Compound  Space group  System  Functional  Remark  Result
tetragonal BaTa$_4$O$_6$  P4/mmm, #123  Zr-for-Ba substitution (Zr$_\text{Ba}$), site fraction 1/4  GAM  doubtful: a missing or small moment may come from starting with too little spin, or none  density of electronic states g(E) within roughly 0.4 eV on either side of the Fermi level 0.283 states/eV per atom
L12 NbRu$_3$  -  Ge-for-Nb substitution (Ge$_\text{Nb}$), 25% Ge-doped  PBEsol  -  density of electronic states g(E) within roughly 0.4 eV on either side of the Fermi level 1.105 states/eV per atom
Au4InSn2Sb  Pmm2  -  r2SCAN+D3(BJ)-ATM  -  density of electronic states g(E) within roughly 0.4 eV on either side of the Fermi level 0.400 states/eV per atom
rhombohedral Ag$_5$Cu$_4$  R3, #146  -  r2SCAN  -  density of electronic states g(E) within roughly 0.4 eV on either side of the Fermi level 0.273 states/eV per atom
cubic K$_2$TiRuO$_6$  Fm$\bar{3}$m, #225  neutral B at an interstitial site (B$_\text{i}$), supercell of 40 atoms  HSE06  -  density of electronic states g(E) within roughly 0.4 eV on either side of the Fermi level 0.236 states/eV per atom
trigonal Ba$_3$SrRu$_2$O$_9$  P$\bar{3}$m1, #164  Ir-for-Ru substitution (Ir$_\text{Ru}$), site fraction 1/6  PBEsol  doubtful  density of electronic states g(E) within roughly 0.4 eV on either side of the Fermi level 0.352 states/eV per atom; spin polarization around the Fermi energy 14.63 %; total spin moment per cell 6.733 Bohr magnetons; maximum site-projected spin moment 1.434 Bohr magnetons
Pt2CuAl  I4/mmm  neutral Pt-on-Cu antisite, 32-atom cell  r2SCAN-L  -  density of electronic states g(E) within roughly 0.4 eV on either side of the Fermi level 0.270 states/eV per atom
trigonal NaSr$_2$Ta$_3$O$_9$  P$\bar{3}$m1, #164  -  BLYP  -  density of electronic states g(E) within roughly 0.4 eV on either side of the Fermi level 0.195 states/eV per atom
rhombohedral Ba$_2$Pd$_6$AuB  R$\bar{3}$m, #166  Pt-for-Pd substitution (Pt$_\text{Pd}$), site fraction 1/24  rMS-RPBEl  -  density of electronic states g(E) within roughly 0.4 eV on either side of the Fermi level 0.272 states/eV per atom
FeCo3  R-3m  neutral Co vacancy (next to 12 Co), 36-atom cell  BEEF-vdW  -  density of electronic states g(E) within roughly 0.4 eV on either side of the Fermi level 1.119 states/eV per atom; spin polarization around the Fermi energy -58.00 %; total spin moment per cell 64.82 Bohr magnetons; maximum site-projected spin moment 2.424 Bohr magnetons
Hf2MoPt  Fm-3m  -  LDA  -  density of electronic states g(E) within roughly 0.4 eV on either side of the Fermi level 0.440 states/eV per atom
Co2ZrSi2  I4/mmm  Cd substituting for Zr, 1 in 5  BEEF-vdW  -  density of electronic states g(E) within roughly 0.4 eV on either side of the Fermi level 0.581 states/eV per atom
Zr6AlTe2  P31m  P substituting for Te, 1 in 6  PBEsol  -  density of electronic states g(E) within roughly 0.4 eV on either side of the Fermi level 0.696 states/eV per atom
rhombohedral CoCuO$_3$  R$\bar{3}$, #148  -  BEEF-vdW  -  density of electronic states g(E) within roughly 0.4 eV on either side of the Fermi level 0.839 states/eV per atom
rhombohedral Ba$_6$Os$_2$N$_6$O  R$\bar{3}$, #148  -  HISS  doubtful: the cell isn't fully relaxed  density of electronic states g(E) within roughly 0.4 eV on either side of the Fermi level 0.304 states/eV per atom; spin polarization around the Fermi energy 60.98 %; maximum site-projected spin moment 0.531 Bohr magnetons
tetragonal Ca$_2$Pt$_3$NiGe$_4$  P$\bar{4}$m2, #115  neutral Pt vacancy (V$_\text{Pt}$) (4-fold site), supercell of 30 atoms  HSE06  -  density of electronic states g(E) within roughly 0.4 eV on either side of the Fermi level 0.380 states/eV per atom